compound & symmetry & case & method & remark & result & expt. \\
\hline
Y$_{3}$Co$_{6}$Sn$_{5}$ & Immm, no. 71 & - & DFT-PBE & - & largest on-site spin moment 1.370 Bohr magnetons & - \\
Nb$_{3}$PtSi$_{4}$ & Pm, no. 6 & - & DFT-PBEsol & - & ΔH$_{f}$ -0.50 eV/atom & - \\
HfTiO4 & P-4m2 & at 20 GPa & GW (G₀W₀@PBE) & - & computed energy band gap 4.00 eV & HfTiO4 (orthorhombic, Pbcn): optical gap = 3.42 eV (nanostructure, nanocrystalline sputtered film, allowed indirect transition, optical transmission) \\
SnSe (tin selenide) & - & ultrathin sheet, under an in-plane biaxial strain of +2.25% & DFT-PBE & without LO-TO splitting & highest optical phonon frequency at Γ 198 1/cm & - \\
vacancy-ordered double perovskite cesium tin(IV) iodide & - & under uniaxial strain of -1.5% in the [111] direction & HSE06@PBE & - & computed energy band gap 0.93 eV & - \\
Si$_{4}$C$_{3}$Ge & Cm, no. 8 & under uniaxial strain of +2% in the [001] direction & revPBE & - & density of electronic states g(E) within roughly 0.2 eV on either side of the Fermi level 0.117 states/eV per atom & - \\
Sn$_{2}$Ge$_{3}$Si$_{3}$ & Cm, no. 8 & under uniaxial strain of +0.8% in the [001] direction & DFT-r2SCAN & - & a-axis length 13.65 angstrom; cell parameter along the b axis 4.068 angstrom; lattice constant c 7.192 angstrom; calculated density 4.554 g/cc; mean nearest-neighbour (NN) spacing 2.476 angstrom; minimum distance from Sn to its nearest neighbors 2.571 angstrom & - \\
Pt$_{3}$Cu$_{3}$Al$_{2}$ & R$\bar{3}$m, no. 166 & - & DFT-PBE & - & ΔH$_{f}$ -0.42 eV/atom & - \\
MnFeGa$_{2}$ & P4/mmm, no. 123 & - & DFT-PBE & - & computed energy band gap 0.00 eV & - \\
CuAu-ordered GaInP$_{2}$ & P$\bar{4}$m2, no. 115 & - & DFT-PBEsol & - & lowest zone-center optical phonon frequency (negative if imaginary) 79.10 1/cm & - \\
FePdNi2 & R3m & -1% uniaxial strain along [0001] & DFT-r2SCAN & - & computed energy band gap 0.00 eV & - \\
TaVN$_{2}$ & P$\bar{6}$m2, no. 187 & (0001) in-plane biaxial strain of -1% & DFT-PBEsol & - & lowest zone-center optical phonon frequency (negative if imaginary) 233.9 1/cm & - \\
Re1 S3 Se1 V1 & P3m1, no. 156 & cell parameters taken from WReS3Se & rev-vdW-DF2 & - & density of electronic states g(E) within roughly 0.2 eV on either side of the Fermi level 0.785 states/eV per atom; spin polarisation in the vicinity of the Fermi level -8.06 %; largest on-site spin moment 0.541 Bohr magnetons & - \\
Pt3Pd4NiSi8 & Pm & at 9 GPa & PET-OMAD-S (machine-learned potential) & - & average volume per atom 13.7 Å^3/atom & - \\
Ag$_{2}$CoSnO$_{4}$ & C2/m, no. 12 & AFM, alternating (010) planes & PW91+U & doubtful: it includes the strain energy of another functional's geometry & total energy with respect to the ferromagnetically initialised solution -0.79 meV per Co atom & - \\
HfZrO$_{4}$ (HZO) & I$\bar{4}$m2, no. 119 & - & DFT-PBEsol & doubtful & hole eff. mass (directional harmonic avg.) 1.113 m_0 & - \\